crystal; space group; system; measured; theory; calculated energy band gap [eV]
HfSe2SnTe2; P3m1; -; -; r2SCAN+D3(BJ); 0.00
K2PbAs2; Ibam; -; -; DD-r2SCANH; 1.29
Ag3Ca2Ga; R-3m; -; -; hybrid DFT (HSE06); 0.00
MgS2Sc; R-3m; -; -; DFT (LDA); 0.00
S2Tl2Zn; Ibam; -; -; r2SCAN0; 2.62
PbBPO5; P3121; at 6 GPa; -; r2SCANh; 6.11
CrSe8Te3; P-3m1; -; -; hybrid DFT (HSE06); 0.00
1T-niobium ditelluride; P-3m1; uniaxial [11-20] strain of -0.8%; unstrained NbTe2 (phase not stated): band gap 0 eV (metallic, no gap); HSE06+D3(BJ); 0.00